DFT results

dielectric-dependent r²SCAN hybrid on r²SCAN geometries run on Si (space group Fd3̄m), interstitial Mo at the 90° Shockley partial, Burgers vector 1/6⟨112⟩, line along ⟨110⟩, glide plane (111), core structure: glide set, with the double-period reconstruction, one defect per 15.4 Å of line (remark: the same calculation in r2SCAN missed its lab check) finished: binding energy to the dislocation in charge state 0 (positive = attractive) = 0.37 eV
HSE06 on r²SCAN geometries run on SiC (space group P6₃mc), Si vacancy at the threading edge (a-type) dislocation, 4H polytype, Burgers vector 1/3⟨11-20⟩, line along [0001], glide plane (1-100), lowest core structure found, one defect per 10.1 Å of line (remark: the same calculation in r2SCAN missed its lab check in Si; may not be converged with the cell's size; a better reconstructed core would probably bind less; a neighbour fills the vacancy at the core or in the bulk) finished: binding energy to the dislocation (positive = attractive) at a Fermi level 0.97 eV above the VBM = 5.33 eV, binding energy to the dislocation (positive = attractive) at a Fermi level 1.89 eV above the VBM = 6.33 eV
GGA-PBEsol run on W (space group Im3̄m), interstitial B at the ⟨100⟩ edge dislocation, Burgers vector ⟨100⟩, line along ⟨011⟩, glide plane (011), one defect per 8.9 Å of line (remark: the same calculation in r2SCAN missed its lab check) finished: E_b to the dislocation, positive if attractive = 3.90 eV
RPBE on PBEsol geometries run on Ir (space group Fm3̄m), Pt on Ir's site at the 1/2⟨110⟩ edge dislocation, Burgers vector 1/2⟨110⟩, line along ⟨112⟩, glide plane (111), one defect per 9.4 Å of line (remark: the same calculation in r2SCAN missed its lab check in other metals) finished: E_b to the dislocation, positive if attractive = 0.36 eV